First-principles data

alpha-quartz SiO2, Ge_Si–Ge_Si pair, charge 0, atom: Ge with 4 O at 1.73 to 1.74 Å, part of the defect by r2SCAN ΔSCF (remark: such values missed their lab check) -> Ge 2p XPS chemical shift vs. Ge on the Si site (q = 0) -0.07 eV, initial-state contribution to the Ge 2p core-level shift relative to substitutional Ge on the Si site in charge state 0 -0.02 eV, Ge 2p XPS shift due to final-state effects (referenced to germanium substituting for silicon in the 0 charge state) -0.05 eV
InGaZnO4 (amorphous, low density, 5.53 g/cm³), O atom (bonded to 2 Ga and 1 Zn; 3.09 Å from the defect) at an O vacancy holding one H (charge -1; as H on metal; the missing O was bonded to 1 In, 1 Ga and 2 Zn; nearest metals Ga at 1.9 Å, Zn at 2.0 Å, In at 2.2 Å, Zn at 2.7 Å and Ga at 3.5 Å) by r²SCAN (remark: not checked against measurements; a learned potential made the glass; it may ionize in a larger cell; metals trap two of the electrons, and in HSE06 such forms are almost never as stable as charge +1; without the cell's charged background, about 0.2 eV higher per unit of positive charge; with the core hole its sign may differ) -> initial-state O 1s core-level shift (CLS) from the mean O binding energy in the defect-free film 0.20 eV, defect-induced initial-state shift in the O 1s binding energy of the same atom 0.07 eV
gas-phase ion-pair formation e⁻ + ZnH(hmds) → ZnH⁻ + hmds⁺ (rearranged) + e⁻, hmds: bis(trimethylsilyl)amido by ωB97M-V//ωB97X-D3(BJ) (remark: not checked against measurements) -> thermodynamic threshold energy at 0 K 8.77 eV
otherwise H-covered Si0.25Ge0.75(001)-2×1, band of the umbrella of GeH3 bonded to Si (2 modes per cell) at the reacting site after the step Ge2H6(g) → GeH3* + GeH3* (at the two atoms of one dimer (bare Si and bare Si)), 2.5 nm² cell by rev-vdW-DF2 (remark: the product may have lower forms) -> intensity-weighted centroid of the harmonic frequencies 744 cm⁻¹
aqueous-phase hydrolysis of the Si-O linkage by H3O⁺ in the SiF3-OSi(OH)F2 cluster representing SiO2, microsolvated by 3 extra waters, 1 mol/L etchant, associative route, not the most favorable path found by r2SCAN-D4/SMD//B3LYP-D4 (remark: this method missed its lab check; probably too high, as the hydronium must stay beside the bond) -> activation free energy at 25 °C (largest rise from the reactants or any earlier minimum) 64.4 kJ mol⁻¹
gaseous InClI2⁺, doublet, cation of: chlorodiiodoindium by ωB97X-D3(BJ) -> ZPE 0.066 eV
SnF5(OH)²⁻ (aq), oct., spin mult. 1 by ωB97M-V/SMD//B3LYP-D4 with no outer waters -> minimum tin–fluorine Wiberg bond index 0.44, Sn–F Wiberg bond index (highest value) 0.46, WBO(Sn–OH) 0.58
sinoite (Si2N2O), V_N–V_Si pair, charge +1, spin 1, about C1 symmetry, nucleus: Si with 1 O at 1.61 Å and 3 N at 1.70 to 1.95 Å, 6.61 Å from the atom with the most spin by r2SCAN on HSE06 geometries -> ∫(ρ↑ − ρ↓) dV over the atom's Voronoi cell 0.011 electrons
Na–La pair (neutral atoms, isolated), pair energy minus the sum of the isolated-atom energies, lowest state found by scalar-relativistic r2SCAN (remark: not checked against measurements; r2SCAN's free La atom has a configuration that isn't the lowest in CCSD(T)) -> interaction energy at a separation of 1.5 Å 19.81 eV, interaction energy at a separation of 1.6 Å 14.23 eV, interaction energy at a separation of 1.8 Å 7.058 eV, interaction energy at a separation of 2 Å 3.462 eV, interaction energy at a separation of 2.2 Å 1.650 eV, interaction energy at a separation of 2.4 Å 0.680 eV
amorphous Ta2O5 surface at a coverage of 4.7 OH per nm², Hf atom (in Cl2HHfO; bonded to O and 2 Cl, and to 3 O of the surface) of the adsorbed product of the step O-HfCl3* + H2O → O-HfCl2(OH)* + HCl (earlier: HfCl4 binds at O-H and loses Cl as HCl), areal coverage of 0.79 per square nanometer by r2SCAN ΔSCF on r2SCAN+rVV10 geometries (remark: not checked against measurements; one small patch, and a learned potential made the glass; the surface is metastable, as it has a lower form; the product may have lower forms; less sure for a transition metal in a compound) -> hafnium 4f7/2 core-electron binding energy shift (ΔCEBE) from Hf bonded to 4 Cl in gaseous HfCl4 -2.57 eV, ΔBE_initial(Hf 4f7/2) vs. Hf bonded to 4 Cl in HfCl4(g) -1.59 eV, final-state contribution to the Hf 4f7/2 core-level shift relative to Hf bonded to 4 Cl in gas-phase HfCl4 -0.98 eV
amorphous HfO2 with 6.7 F atoms/nm², reacted acetic acid (split into C2H3O2 (on Hf) and H (on O)), areal coverage of 0.84 per square nanometer by r2SCAN on r2SCAN+rVV10 geometries (remark: one small patch, and a learned potential made the glass; the surface is metastable, as it has a lower form; other products may be lower) -> change in vacuum level on adsorption (after minus before) -0.39 eV
HfN (Fm-3m), randomly distributed substitutional B on N sites, 6% of N sites, equivalent to 2.9 per 100 total lattice sites by PBEsol -> density of states at the Fermi level 0.31 states/(eV atom)
amorphous indium-zinc oxide (2:1 In:Zn), O atom (bonded to 2 In and 2 Zn; to 1 In and 2 Zn without the defect; 3.06 Å from the defect) at interstitial H (charge -1; as a hydroxyl; nearest metals Zn at 2.3 Å, Zn at 2.5 Å, In at 2.7 Å, In at 2.9 Å and In at 2.9 Å) by r²SCAN (remark: such values missed their lab check; a learned potential made the glass; it may ionize in a larger cell; metals trap two of the electrons, and in HSE06 such forms are almost never as stable as charge +1; includes a lasting rearrangement of the glass) -> ¹⁷O C_Q -2.51 MHz, EFG asymmetry parameter η 0.42
clean GaAs(110), reaction SiH4(g) → SiH3* + H* (dissociative adsorption; SiH3 goes to the As atom and H to the Ga atom) at two top atoms that surface each other across a trough (bare Ga and bare As), 1.35 nm² cell by HSE06-D3(BJ)//r2SCAN+rVV10 (remark: r2SCAN+rVV10 missed its lab check on barriers) -> Ea (relative to the adsorbed state) 0.47 eV, transition-state energy relative to the separated reactants 0.01 eV, reverse reaction barrier 0.43 eV, overall activation energy, largest rise from any state to a later one 0.47 eV
amorphous Al2O3 with 7.2 F/nm², reaction Al* + F* + CH3OH(g) → Al(OCH3)* + HF(g) at a top Al atom (originally bonded to 2 O and 2 F), simulation cell with a 1.11 nm² cross-section parallel to the surface by r2SCAN+rVV10 (remark: not checked against measurements; one patch of a glass that a learned potential made; the surface is metastable, as it has a lower form) -> reaction energy of the ligand's uptake 0.09 eV
Al3Ti (I4/mmm), (101) face, outer planes as cut: Al/Ti/Al/Al at depths of 0.0/0.9/1.8/2.6 Å, axes: 3.8 × 3.8 × 8.6 Å by r2SCAN+rVV10//rev-vdW-DF2 (remark: not checked against measurements) -> workfunction 4.55 eV
the gas-phase dissociative electron attachment e⁻ + WCp(NO) → WCp + NO⁻ by PBE0-D3(BJ)//ωB97X-D3(BJ) (remark: not checked against measurements; a ground state's spin is unsure; a structure keeps a stray imaginary mode) -> thermodynamic threshold energy at 0 K 3.73 eV
C–Ca pair (neutral atoms, isolated), pair energy minus the sum of the isolated-atom energies, lowest state found by scalar-relativistic ωB97M-V (remark: not checked against measurements) -> interaction energy at a separation of 0.1 Å 8949.5 eV, interaction energy at a separation of 0.125 Å 6296.3 eV, interaction energy at a separation of 0.15 Å 4660.5 eV, interaction energy at a separation of 0.2 Å 2783.4 eV, interaction energy at a separation of 0.25 Å 1767.1 eV, interaction energy at a separation of 0.3 Å 1173.1 eV
(-111)-oriented β-ZrF4 surface, ligand transfer F* + Hacac → acac* + HF, which hands acac to a top Zr atom (originally bonded to 6 F), simulation cell with a 1.80 nm² cross-section parallel to the surface by RPBE//r2SCAN+rVV10 (remark: r2SCAN+rVV10 missed its lab check on barriers; a higher saddle may lie on the way; the barrier may be largely the molecule's release from another site) -> activation energy Ea, referenced to the adsorbed state 1.07 eV, transition-state energy relative to the separated reactants 0.95 eV, barrier for the reverse step, starting from the adsorbed products 0.09 eV, overall activation energy with desorption included, taken as the largest climb from any state to a later one 1.07 eV
Si(100)-(2×1):Cl with one Cl per dimer atom, etch step (*Si)2(*SiCl)Si• + CH2F2(g) → (*Si)2(*SiCl)SiF + CH2F(g) (the dangling bond taking F from CH2F2), computational cell spanning 1.18 nm² in the surface plane by HSE06-D3(BJ)//r2SCAN+rVV10 with a ωB97M-V cluster correction (remark: not checked against measurements) -> ΔE_ads prior to reaction (< 0 when bound) -0.18 eV, relative energy of the separated products (separated reactants = 0) -0.54 eV, ΔE (separated reactants → adsorbed products) -0.67 eV, desorption energy of the gas-phase product 0.13 eV
the gas-phase dissociative electron attachment e⁻ + Bi(OH)3 → Bi(OH)2 + OH⁻ by PBE0-D3(BJ)//ωB97X-D3(BJ) (remark: not checked against measurements) -> thermodynamic threshold energy at 0 K 1.71 eV
transition state in the aqueous cleavage of the Ge-H bond of Ge(SiH3)3-H (a cluster model of SiGe) by water, 3 further explicit waters, in pure water, direct path with no adduct; at this point: Ge-O forms, Ge-H breaks and H transfer by B3LYP-D4/C-PCM -> Ge-H bond distance (bond to the leaving group) 1.800 Å, abs(ν_imag) 142 cm⁻¹, length of the partially formed Ge-O bond 2.109 Å, ∠(incoming group···central atom–leaving group) 177 degrees
an isolated pair of neutral Si and I atoms, lowest electronic state found, head-on collision, by centre-of-mass energy by scalar-relativistic MP2 (remark: not checked against measurements) -> r_min at 1000 eV 0.563 Å
bare Mo(110) slab, full inhibitor layer of chlorotrimethylsilane (bound by SiMe3Cl → SiC3H9* + Cl*), surface cell area 1.54 nm², 2.0 molecules nm⁻² by r2SCAN+rVV10 (remark: its electronic state is in doubt) -> ⟨d(Si–Mo)⟩ for bonds to the surface 2.71 Å, ⟨d(C–Mo)⟩ for bonds to the surface 2.65 Å, mean qB of the largest adsorbed fragment of each molecule -0.39 e, dipole moment change per cell with respect to the uninhibited surface (positive end outward = positive) 0.99 e Å
Rh(CO)4(a) → Rh(CO)3(a) + CO(a) on oxygen-precovered rhodium (111) at 4.0 O nm⁻², 1.01 nm² of surface per periodic cell by RPBE//rev-vdW-DF2 (remark: the layer rearranges into a higher form than its reference, and a lower one may exist; the search may have missed a lower arrangement of the layer) -> reverse activation energy relative to the separately adsorbed products 0.43 eV
adsorbate-free Cu2O(111), ordered monolayer of the thiol C6H5F9S (R-SH → RS* + H*, R = 1H,1H,2H,2H-perfluorohexyl, H* on a surface anion) by BEEF-vdW on rev-vdW-DF2 geometries (remark: not checked against measurements; a non-stoichiometric surface may be more stable; a small difference, which magnifies errors; at one density or more, includes a rearrangement of the surface) -> reaction energy ΔEr per molecule inserted into the monolayer (from 1.61 to 2.15 molecules/nm², negative if downhill) -1.8 eV, reaction energy ΔEr per molecule inserted into the monolayer (from 2.15 to 3.23 molecules/nm², negative if downhill) -1.7 eV
AlSb (F-43m), He in an interstitial site at the intrinsic (111) stacking fault, net charge 0, measured from its minimum-energy position in the bulk by HSE06 on r2SCAN geometries (VASP) (remark: not checked against measurements) -> site energy E_site for a position adjacent to 3 Al and 3 Sb, offset 2.0 Å from the middle of the fault toward the anion-polar face -0.119 eV
4H-SiC, Pt_Si, most stable configuration of each charge state by r²SCAN (remark: not checked against measurements) -> ΔV_rel (q = +1, EF = EV) 6.3 Å³, trace of the relaxation volume tensor for q = +1, EF at the CBM 6.7 Å³, biaxial strain coefficient of the formation energy ((001) plane, tensile strain positive) in charge state +1, Fermi energy at the valence-band maximum -132 meV/%, first derivative of the defect formation energy with respect to tensile strain, [100] uniaxial stress, q = +1, Fermi level pinned at the top of the valence band -53 meV/%
W3Ni2N (P4132), r2SCAN lattice parameters and atomic positions by LAK + Boltzmann transport with a constant mean free path (remark: not checked against measurements) -> transverse Lorentz-force magnetoresistance Δρ/ρ (mean over three axes, B × MFP = 100 T nm) 2.3 %, transverse Lorentz-force magnetoresistance Δρ/ρ (mean over three axes, B × MFP = 1000 T nm) 68 %, ordinary (orbital) longitudinal magnetoresistance averaged over three axes at a field–mean-free-path product of 100 T nm 1.4 %, ordinary (orbital) longitudinal magnetoresistance averaged over three axes at a field–mean-free-path product of 1000 T nm 23 %
reaction Ni(iPr-amd)* → Ni(CH3CH(CH3)NC(CH3)NC(CH3)CH3)* + H* on Al/Ni-terminated NiAl(110), iPr-amd: N,N'-diisopropylacetamidinate by r2SCAN+rVV10//rev-vdW-DF2 (remark: this method puts whole depositions too far uphill) -> ΔE_rxn (species adsorbed separately) 0.31 eV
α-AlF3(01-12) decorated with a single added AlF3 unit, ligand transfer F* + HCl → Cl* + HF, which hands Cl to the added Al atom (originally bonded to 5 F), simulation cell with a 1.92 nm² cross-section parallel to the surface by transition-state theory on r2SCAN+rVV10 (remark: this method missed its lab check on barriers; a higher saddle may lie on the way; the barrier may be largely the molecule's release from another site) -> log10 of the rate per vacant site in s⁻¹ for barrier crossing from the gas phase, 1 Torr and 250 °C -2.5, log10 of the rate per vacant site in s⁻¹ for barrier crossing from the gas phase, 1 Torr and 350 °C -1.7, log10 of the first-order rate constant in s⁻¹ for reaction of the adsorbed reactant at 150 °C -5.4, log10 of the first-order rate constant in s⁻¹ for reaction of the adsorbed reactant at 250 °C -1.8, log10 of the first-order rate constant in s⁻¹ for reaction of the adsorbed reactant at 350 °C 0.7
single F-for-O substitution in an amorphous oxide with cation composition In:Ga:Zn = 2:1:2, O site with bonds of 1.88 Å to Zn, 2.07 Å to Ga, and 2.16 and 2.34 Å to In before substitution by r²SCAN (remark: a learned potential made the glass; not checked against measurements; one site in one model; in a larger cell the conduction band may take its electrons) -> charge-state transition level (1+/1-) under the CBM -0.86 eV